[DFT-PBEsol] fcc nickel (001), 8.7 Å thick film: nearest-neighbor distance averaged over all atoms = 2.414 Å, z_max − z_min of the slab's atomic positions = 6.829 Å, minimum distance between any two atoms = 2.405 Å
[DFT (LDA)] GaAlO3 in R3c, (11-20) surface, 9.7 Å film: nearest-neighbor distance averaged over all atoms = 1.843 Å, z_max − z_min of the slab's atomic positions = 9.226 Å, minimum distance between any two atoms = 1.744 Å
[DFT-PBEsol] CsBiF6 in R-3, (11-20) surface, 12.0 Å film: nearest-neighbor distance averaged over all atoms = 2.144 Å, z_max − z_min of the slab's atomic positions = 11.24 Å, minimum distance between any two atoms = 2.003 Å
[DFT (LDA)] Ta2O5 in Cmmm, (110) surface, 11.0 Å film: nearest-neighbor distance averaged over all atoms = 1.899 Å, z_max − z_min of the slab's atomic positions = 9.516 Å, minimum distance between any two atoms = 1.833 Å
[DFT-PBE] LaAlGe (lanthanum aluminum germanide) in I41md, (110) facet, 6.2 Å thick film: nearest-neighbor distance averaged over all atoms = 2.696 Å, z_max − z_min of the slab's atomic positions = 4.477 Å, minimum distance between any two atoms = 2.473 Å
[PBE+D3(BJ)] CuSiO3 (copper(II) metasilicate) in Pmma, 2D form, number of layers: 2 (remark: not the ground state): nearest-neighbor distance averaged over all atoms = 1.701 Å, geometric thickness (center to center of the outermost atoms) = 10.71 Å, average layer spacing d_avg = 4.955 Å
[DFT-r2SCAN] ZrTi2CN2 (110) in I4/mmm, 8.8 Å thick film: nearest-neighbor distance averaged over all atoms = 2.084 Å, z_max − z_min of the slab's atomic positions = 6.869 Å, minimum distance between any two atoms = 1.969 Å
[DFT-PBE] NiMgO2 (10-10) in R-3m, 3.5 Å thick film: nearest-neighbor distance averaged over all atoms = 1.991 Å, z_max − z_min of the slab's atomic positions = 2.166 Å, minimum distance between any two atoms = 1.964 Å